{"formula": "C5H5AuClNO", "sg": "P-1", "xc": "r2SCAN+rVV10", "nearest neighbours (H–Cl) [Å]": 2.18}
{"formula": "AsBr5Cl6", "sg": "P-1", "xc": "r2SCAN+rVV10", "nearest neighbours (As–Cl) [Å]": 2.22, "nearest neighbours (Br–Br) [Å]": 2.42}
{"formula": "Ag6F5", "sg": "C2/m", "xc": "r2SCAN", "nearest neighbours (Ag–F) [Å]": 2.39}
{"formula": "ZrTiGe2Sb2", "sg": "P4mm", "xc": "r2SCAN", "nearest neighbours (Ge–Ge) [Å]": 2.66, "nearest neighbours (Ti–Ge) [Å]": 2.76, "nearest neighbours (Ti–Sb) [Å]": 2.88, "nearest neighbours (Zr–Ge) [Å]": 2.88, "nearest neighbours (Zr–Sb) [Å]": 2.95}
{"formula": "Cd3Zr5", "sg": "P4/mmm", "xc": "r2SCAN", "nearest neighbours (Zr–Cd) [Å]": 3.12, "nearest neighbours (Cd–Cd) [Å]": 3.13, "nearest neighbours (Zr–Zr) [Å]": 3.13}
{"formula": "GaRu2Sc3", "sg": "P4/mmm", "xc": "r2SCAN", "nearest neighbours (Sc–Ru) [Å]": 2.73, "nearest neighbours (Sc–Ga) [Å]": 2.90}
{"formula": "YMoMnSi2", "sg": "I-4m2", "xc": "r2SCAN", "nearest neighbours (Si–Si) [Å]": 2.42, "nearest neighbours (Mn–Si) [Å]": 2.50, "nearest neighbours (Mo–Si) [Å]": 2.50, "nearest neighbours (Y–Si) [Å]": 3.05}
{"formula": "Sr2Mg6IrPt", "sg": "Fm-3m", "xc": "r2SCAN", "nearest neighbours (Mg–Ir) [Å]": 2.53, "nearest neighbours (Mg–Pt) [Å]": 2.55, "nearest neighbours (Sr–Mg) [Å]": 3.59}
{"formula": "AcLa2Na3Se6", "sg": "C2/m", "xc": "r2SCAN+rVV10", "nearest neighbours (La–Se) [Å]": 3.02, "nearest neighbours (Na–Se) [Å]": 3.03, "nearest neighbours (Ac–Se) [Å]": 3.09}
{"formula": "BaMg2Ag4", "sg": "I4/mmm", "xc": "r2SCAN", "nearest neighbours (Ag–Ag) [Å]": 2.81, "nearest neighbours (Mg–Mg) [Å]": 2.90, "nearest neighbours (Ba–Ag) [Å]": 3.21}
{"formula": "GaYZn2", "sg": "P6_3/mmc", "xc": "r2SCAN", "nearest neighbours (Zn–Ga) [Å]": 2.61, "nearest neighbours (Y–Zn) [Å]": 2.90}
{"formula": "AgPuS4Ti", "sg": "Imma", "xc": "r2SCAN", "nearest neighbours (Ti–S) [Å]": 2.44, "nearest neighbours (Ag–S) [Å]": 2.56, "nearest neighbours (Pu–S) [Å]": 2.72}
{"formula": "La2PdO5", "sg": "I4/m", "xc": "r2SCAN", "nearest neighbours (Pd–O) [Å]": 1.94, "nearest neighbours (La–O) [Å]": 2.41}
{"formula": "AuBr3Fr", "sg": "I4/mmm", "xc": "r2SCAN+rVV10", "nearest neighbours (Au–Br) [Å]": 2.45, "nearest neighbours (Fr–Br) [Å]": 3.88}
{"formula": "BaO4SrZr", "sg": "I4mm", "xc": "r2SCAN", "nearest neighbours (Zr–O) [Å]": 2.08, "nearest neighbours (Ba–O) [Å]": 2.50, "nearest neighbours (Sr–O) [Å]": 2.53}
{"formula": "CIn2Ir2Ni4", "sg": "P4/mmm", "xc": "r2SCAN", "nearest neighbours (Ir–C) [Å]": 1.95, "nearest neighbours (Ni–C) [Å]": 1.98, "nearest neighbours (Ni–Ir) [Å]": 2.64, "nearest neighbours (Ni–In) [Å]": 2.65}